compound & symmetry & theory & atomic volume [Å³/atom] \\
\hline
Cd$_{4}$AsPI$_{2}$ & I-42m & r2SCAN+rVV10 & 32.2 \\
Ag2TiNbS4 & P3 & r2SCAN+rVV10 & 18.6 \\